orthorhombic cesium sulfate; GGA-PBE (remark: the highest of several in any direction); zone-center LO phonon frequency 1100 cm⁻¹
bismuth manganite (BiMnO₃) (C2/c); PBE+U (remark: the highest of several in any direction); zone-center LO phonon frequency 581 cm⁻¹
rock-salt silver fluoride (Fm-3m); r2SCAN+D4 (remark: the same as its TO mode, since it is a metal in this method); zone-center LO phonon frequency 200 cm⁻¹; vs expt.: zone-centre LO phonon 9.6 THz (NaCl structure)
delafossite copper indium oxide; revPBE (remark: the highest of several in any direction); zone-center LO phonon frequency 646 cm⁻¹
rock-salt EuS (Fm-3m); vdW-DF-cx (remark: the same as its TO mode, since it is a metal in this method); zone-center LO phonon frequency 221 cm⁻¹; vs expt.: zone-centre LO phonon 266.5 cm⁻¹ (cubic, IR measurement)
pyrochlore La2Hf2O7 (Fd-3m); RPBE (remark: the highest of several); zone-center LO phonon frequency 607 cm⁻¹
rock-salt indium monotelluride; PBE+D3 (remark: the same as its TO mode, since it is a metal in this method); zone-center LO phonon frequency 91.2 cm⁻¹
tetragonal bismuth oxychloride (P4/nmm); HSE06+D3 (remark: the highest of several in any direction); zone-center LO phonon frequency 564 cm⁻¹